DFT results

fcc Fe [Fm3̄m], -1.5% uniaxial deformation along [110] by r2SCAN meta-GGA (remark: doubtful: the cells may be in different spin or electronic states, so their differences needn't come from the stated change) => shortest Fe nearest-neighbour distance 2.446 Å